[r2SCAN] GdHfRh₂(1 1 1) slab (Fm3̄m): WF = 3.60 eV
[r2SCAN] Pt₃Tl₂(101̄1) slab (P6₃/mmc): WF = 4.42 eV
[r2SCAN+rVV10] Bi₂In₂Te₅(0001) slab (P3̄m1): WF = 5.02 eV
[r2SCAN] Sc₂O(112̄0) slab (P3̄m1): WF = 3.21 eV
[r2SCAN] ScRuP(0 0 1) slab (Pnma): WF = 2.94 eV
[r2SCAN] CrSnO₂(011̄8) slab (R3̄m): WF = 3.49 eV
[r2SCAN+rVV10] La4Mg3Sn (R-3m), (11-20) surface: WF = 3.11 eV
[r2SCAN] Fe₃Co(3 1 1) slab (P4/mmm): WF = 4.16 eV